First-principles data

When the reaction Ru(EtCp)(NC4H4) → C11H12NRu* + H* (by C-H scission; Ru(EtCp)(NC4H4) = (ethylcyclopentadienyl)(pyrrolyl)ruthenium) at a full inhibitor layer of aniline (bound by aniline → C6H6N* + ½ H2; 1.9 per nm²) on clean Ru(0001) (lateral cell area 1.57 nm², under 10 Pa of gas) is calculated with transition-state theory on rev-vdW-DF2//r2SCAN+rVV10 (remark: not checked against measurements; a spectator ligand has slipped on or left its metal; assumes that the H is carried off; no path to this product was searched; the inhibitors move aside, over an unknown barrier; with estimated vibrations), the log10(r$_{net}$ / s⁻¹) per site at 150 °C, competing reactions neglected is 4.1, the log10(r$_{net}$ / s⁻¹) per site at 250 °C, competing reactions neglected is 4.2 and the log10(r$_{net}$ / s⁻¹) per site at 350 °C, competing reactions neglected is 4.1.

When Sc on Hf's site in monoclinic HfO2 in P21/c is calculated with r2SCAN, the QTAIM charge of the Sc atom with the defect in the +1 charge state is 2.12 e and the QTAIM charge of the Sc atom with the defect in the -1 charge state is 2.12 e.

When a Ga atom (bonded to 4 O; 2.43 Å from the defect) at an O vacancy holding one H (charge -1; as H on metal; the missing O was bonded to 3 Ga; nearest metals Ga at 1.9 Å, Ga at 2.4 Å, Ga at 2.5 Å, Ga at 2.7 Å and Zn at 3.4 Å) in InGaZnO$_{4}$ (amorphous, quench rate = 3 K/ps) is calculated with LAK on r2SCAN geometries (remark: such values missed their lab check; a learned potential made the glass; it may ionize in a larger cell; metals trap two of the electrons, and in HSE06 such forms are almost never as stable as charge +1), the NQCC C_Q for Ga-71 is 18.1 MHz.

We ran HSE06 on Zr on Si's site next to interstitial O in α-quartz SiO2 in P3221 (charge +2, spin 1, about C1 symmetry, nucleus: Zr with 5 O at 1.89 to 2.36 Å, part of the defect, 3.45 Å from the atom with the most spin) (remark: the isotropic part lacks core polarization) and found that its ⁹¹Zr anisotropic hyperfine coupling constant b (A∥ = a + 2b) is -0.12 MHz.

We ran optB88-vdW//rev-vdW-DF2 on CH$_{3}$N(CH$_{3}$)CH$_{2}$C(CH$_{3}$)O on the Ni/Si-terminated NiSi(010) surface (b < a < c setting) (remark: the same calculation in rev-vdW-DF2 missed its lab check) and found that its adsorption energy E$_{ads}$ (negative = bound) is -2.97 eV and its E$_{f}$ (vs. CH$_{4}$(g), H$_{2}$O(g), NH$_{3}$(g), H$_{2}$(g)) is 2.37 eV.

When a free-standing (100) film of 6 cation layers cut from non-polar orthorhombic (Pbcn) Hf0.5Zr0.5O2 (indexed on a 4.9 × 5.7 × 5.2 Å cell, Hf and Zr in alternate planes, in-plane lattice relaxed, with areas as cut, bare) is calculated with r2SCAN+rVV10 (remark: not checked against measurements), the mean cation q$_{Bader}$ (cation layer 1 from the surface, two-face average) is 2.56 e, the mean cation q$_{Bader}$ (cation layer 2 from the surface, two-face average) is 2.68 e and the mean cation q$_{Bader}$ (cation layer 3 from the surface, two-face average) is 2.68 e.

We ran scalar-relativistic r2SCAN on an isolated system of one neutral oxygen atom and one neutral zirconium atom (lowest electronic state found, relative to the separated-atom limit) (remark: not checked against measurements) and found that its energy relative to the separated atoms at R = 0.15 Å is 10534.3 eV, its energy relative to the separated atoms at R = 0.2 Å is 6188.9 eV, its energy relative to the separated atoms at R = 0.25 Å is 3930.6 eV, its energy relative to the separated atoms at R = 0.3 Å is 2582.5 eV, its energy relative to the separated atoms at R = 0.35 Å is 1756.4 eV and its energy relative to the separated atoms at R = 0.4 Å is 1235.8 eV.

When a silicon vacancy defect neighboring a substitutional titanium impurity at the silicon site in 4H-carborundum in P6$_{3}$mc (4H polytype, charge -2, spin 1, on the hexagonal site of Si and the quasi-cubic site of Si, about Cs symmetry, nucleus: Si with 4 C at 1.83 to 1.91 Å, 1.83 Å from the atom with the most spin, mean of 2 alike, the 3rd highest in isotropic coupling's size of 3 such) is calculated with r2SCAN on HSE06 geometries, the atomic spin population (Voronoi partitioning) is 0.008 electrons.

We ran r2SCAN on Ge on Si's site with added H near the interface of amorphous SiO$_{2}$ on amorphous InGaZnO$_{4}$ (model 2) (within non-crystalline SiO$_{2}$, 2.5 Å from interface no. 1) (remark: one site in one model; shallow levels aren't counted) and found that its thermodynamically stable charge state for all Fermi levels in the gap of amorphous InGaZnO$_{4}$ is 1 e.

When Ni on Si's site in Si2ON2 in Cmc21 is calculated with HSE06 (remark: this method missed its lab check on levels), the PL FWHM (300 K, hole capture, initial charge -2) is 0.71 eV.

When the reaction SiHCH3* → SiCH3* + H* on Si-terminated Mo3Si(110) is calculated with rev-vdW-DF2 (remark: not checked against measurements), the reaction energy at infinite separation of the adsorbed species is 0.25 eV.

When tetrakis(dimethylamido)hafnium adsorbed on a full inhibitor layer of acetylacetone (enol) (bound by Hacac → C5H7O2* + ½ H2; 2.7 per nm²) on clean Co(0001) (1.47 nm² supercell) is calculated with optB88-vdW//r2SCAN+rVV10 (remark: not checked against measurements), the adsorption energy of the intact molecule, negative when bound is -0.90 eV.

We ran PBEsol + Boltzmann transport with a constant relaxation time on SrPdGe$_{3}$ in I4mm (at the r2SCAN equilibrium geometry) (remark: the same calculation in r2SCAN missed its lab check on Hall coefficients for a constant mean free path; a component's sign depends on the scattering that is assumed) and found that its ordinary low-field Hall coefficient R$_{H}$ for B ∥ a at 295 K (negative for electrons) is 1.67 ×10⁻¹⁰ m³/C, its initial slope dρ_H/dB of the ordinary Hall resistivity at 295 K for B ∥ c (negative if electron-like) is 3.60 ×10⁻¹⁰ m³/C and its low-field ordinary Hall constant at 295 K, averaged over field directions (positive if hole-like) is 2.31 ×10⁻¹⁰ m³/C.

We ran ωB97M-V//ωB97X-D3(BJ) on the gas-phase dissociation V(NMe2)2⁺ → V(NMe2) + NMe2⁺ (remark: not checked against measurements; a ground state's spin is unsure; the ion is taken intact, though it has a lower isomer) and found that its dissociation energy at 0 K is 5.89 eV.

When a single P dopant replacing a host atom 4.3 Å under the Rh(111) surface is calculated with RPBE on rescaled rev-vdW-DF2 geometries (remark: the same calculation in rev-vdW-DF2 missed its lab check on pure metals), the ΔE$_{sub}$ (P from PH$_{3}$(g) − 3/2 H$_{2}$(g), Rh to Rh(s)) is 0.13 eV.

When the reaction Zn(C2H5)(hfac)* → Zn(C2H5)* + hfac* on Cu(111) (hfac: hexafluoroacetylacetonate) is calculated with RPBE//rev-vdW-DF2 (remark: this method puts whole depositions too far uphill), the reaction energy at infinite separation of the adsorbed species is 0.21 eV.